Calculated properties

## ferrite (iron), substitutional iridium atom
GGA-PBEsol results
local magnetic moment on the solute atom: 0.5 μB
defect-induced magnetic moment change ΔM: -0.3 μB